Neutral He in an interstitial position (He_i) in F6 Ra1 Sn1 (R-3) (24-atom cell, from the pure elements) was studied in r2SCAN+D3(BJ) (remark: doubtful: the cell isn't fully relaxed), where its formation energy equals 0.86 eV.
Neutral Ag on the Cu site (Ag_Cu) in Ag8 Cu1 In3 (P3m1) (48-atom cell, from the pure elements) was studied in HSE06 hybrid DFT (remark: doubtful: it includes the strain energy of another functional's geometry), where its formation energy equals -0.36 eV.
A neutral Na self-interstitial (Na_i) in Na2 O10 Te2 U1 (C2/m) (30-atom cell, from the pure elements) was studied in SevenNet-0 (machine-learned potential), where its formation energy equals -2.84 eV.
A neutral Sn vacancy defect (Vac_Sn) (4-fold site) in C1 Si3 Sn1 (Cm) (30-atom cell, from the pure elements) was studied in DFT (PBEsol), where its formation energy equals -0.69 eV.